Crystal & Symmetry & System & Theory & Remark & Result \\
\hline
rhodium metal & Fm-3m & K diffusion by exchange with a vacancy, substitutional on the Rh site, paired with V_Rh & optB86b-vdW on r2SCAN geometries & not checked against measurements & migration barrier in all three dimensions 1.93 eV; highest saddle-point energy for solute jumps, relative to the most stable solute–vacancy pair 0.04 eV; E$_b$(solute–vacancy), with E$_b$ > 0 for attraction 0.88 eV \\
SiO$_2$/Si$_{0.5}$Ge$_{0.5}$(001) stack with the Si$_{0.5}$Ge$_{0.5}$ coherently strained to silicon & - & interstitial H (charge +1; 8.3 Å into the Si0.5Ge0.5 from the interface; nearest its centre are H at 0.0 Å, Si at 1.6 Å and Ge at 1.7 Å) in a stack & PBEsol on HSE06 geometries & atoms' shifts narrowly missed their lab check; one small model of the interface; the alloy is an ordered stand-in & defect-induced initial-state ΔE$_B$(Si 2p) for one atom at a distance of 1.6 Å from the defect center 0.68 eV; defect-induced initial-state ΔE$_B$(Ge 2p) for one atom at a distance of 1.7 Å from the defect center 0.84 eV; defect-induced initial-state ΔE$_B$(Si 2p) for one atom at a distance of 2.9 Å from the defect center 0.28 eV; defect-induced initial-state ΔE$_B$(Ge 2p) for one atom at a distance of 3.0 Å from the defect center 0.36 eV; defect-induced initial-state ΔE$_B$(Si 2p) for one atom at a distance of 3.1 Å from the defect center 0.29 eV; defect-induced initial-state ΔE$_B$(Si 2p) for one atom at a distance of 3.2 Å from the defect center 0.33 eV \\